According to r2SCAN0, Be₃₅MoO₃₆ in P3m1 has a crystallographic density D_x of 3.29 g/cc and a ΔE vs. competing phases of 95 meV per atom.
At the r²SCAN level, Ba₄FeTaO₈ in Cmmm shows a shear modulus of 52 GPa and an E of 134 GPa.
At the a hydrogen-like model (on r2SCAN's band mass) level, Cuᵢ in wurtzite ZnO in P6₃mc (remark: a hydrogen-like estimate) shows a donor transition level below the conduction band minimum of 0.03 eV.
At the DFT-LDA level, B20 PtAl (210) shows an E_surf of 2.07 J m-2.
According to r²SCAN, Y₁₂Cu₅Bi in Immm has a mean formation energy of a set of vacancies of 1.37 eV.
According to HSE, luzonite-type In3GaAs4 in P-43m has a valence-band N_v*K* at the HSE06 level of 1.8, a minimum effective mass of holes over all directions at the HSE06 level of 0.47 m_e, a HSE06-calculated hole mass m_h along the highest-mass direction of 0.47 m_e, a min[E_VB1(k) − E_VB2(k)] for the top two valence bands near the VBM (HSE06) of 0.00 eV, an assured HSE06 complexity factor for holes of 1.8 and an assured HSE06 hole DOS effective mass of 0.69 m_e.
At the r²SCAN level, HfCrCo (113) in Amm2 shows an E_surf of 2.39 J m-2.
At the r²SCAN level, LaGaAl3 in I4mm shows a K_0 of 76 GPa.
According to r²SCAN, the (0001) surface of Fe2Co3Ge in P-3m1 has a r2SCAN E_ad(H₂O) of -0.64 eV, a r2SCAN E_ad(NH₃) of -0.92 eV and a r²SCAN relative adsorption energy ΔΔE_ads(H₂O − NH₃) of 0.288 eV.
At the r²SCAN level, Y₃GaN₂ in P6₃/mmc shows a crystallographic density D_x of 5.59 g/cc, a ΔE vs. competing phases of 117 meV per atom, a cohesion energy of 5.57 eV/atom and an electronic density of states at the Fermi level N(E_F) of 0.33 per eV per atom.
According to r²SCAN, CeCu4Si3 in P4/mmm has an atomic volume of 15.3 Å^3/atom.
According to r2SCAN+rVV10, Y₆GeS₄ (013) in Cmcm has an E_surf of 1.17 J m-2.